RbKCdO₂ [I4mm] (ε_biax = -1.5% in the (001) plane) was studied in mBEEF, where its hole effective mass (harmonic mean over directions) equals 2.419 m_0, its strain energy per atom equals 1.737 meV atom⁻¹ and its avg. in-plane stress (+ = tension) equals -0.660 GPa.

Mg₅PbSSe₅ [R3] (in the unit cell of Mg₅HgSSe₅) was studied in DFT (PBEsol), where its hole effective mass (harmonic mean over directions) equals 1.010 m_0.

Within DFT (PBEsol), K₂H₂Te [C2/c] (remark: doubtful) is found to have a hole effective mass (harmonic mean over directions) of 3.359 m_0.

Within HSE06 hybrid DFT, C₆H₈Cl₂N₂Ni [P2/c] (remark: doubtful) is found to have a hole effective mass (harmonic mean over directions) of 2.717 m_0.

TiBr₂I₂ [Cmmm] was studied in vdW-DF2 (remark: doubtful: the gap is so narrow that the bands may be inverted), where its hole effective mass (harmonic mean over directions) equals 1.679 m_0.

CaSc2SiO6 [Cc] (on the lattice of CaAl2SiO6) was studied in DFT (PBEsol) (remark: doubtful), where its hole effective mass (harmonic mean over directions) equals 2.332 m_0.

RbVP₂O₈ [C2/m] was studied in r2SCAN meta-GGA (remark: doubtful), where its hole effective mass (harmonic mean over directions) equals 2.976 m_0.

SiSSe [P2₁/c] (under uniaxial strain of +2% in the [001] direction) was studied in DFT-LDA, where its hole effective mass (harmonic mean over directions) equals 1.359 m_0, its strain energy per atom equals 1.290 meV atom⁻¹ and its uniaxial stress (tension positive) equals 1.101 GPa.

Within r2SCAN meta-GGA, Sr3In2O5Se [P4/mmm] (remark: doubtful) is found to have a hole effective mass (harmonic mean over directions) of 1.113 m_0.

PbZnS₂ [I4̄2d] was studied in optPBE-vdW, where its hole effective mass (harmonic mean over directions) equals 0.987 m_0.

Rb₂CaCl₂I₂ [I4/mmm] was studied in r2SCAN meta-GGA, where its hole effective mass (harmonic mean over directions) equals 1.364 m_0, its GH equals 8.79 GPa, its VRH-averaged elastic modulus E equals 22.48 GPa, its elastic constant C11 equals 42.45 GPa and its elastic constant C12 equals 10.29 GPa.

Within r²SCAN+D3(BJ), C₅H₆N₂O₅ [P1̄] (remark: doubtful: the cell isn't fully relaxed) is found to have a hole effective mass (harmonic mean over directions) of 2.215 m_0.

Within TASK, CuGaSi₂O₆ [R3] (ε_biax = -2% in the (0001) plane) (remark: doubtful) is found to have a hole effective mass (harmonic mean over directions) of 5.942 m_0.

Within rev-vdW-DF2, NiPdSn2S6 [Cm] (on the lattice of PdPtSn2S6) is found to have a hole effective mass (harmonic mean over directions) of 2.237 m_0.

Within mBEEF, SrCaSb [I4/mmm] is found to have a hole effective mass (harmonic mean over directions) of 1.652 m_0.

Within rev-vdW-DF2, V₂Se₃SH₂ [R3m] is found to have a hole effective mass (harmonic mean over directions) of 2.451 m_0 and a relative energy E_rel (reference: Pm ordering) of -1.635 meV atom⁻¹.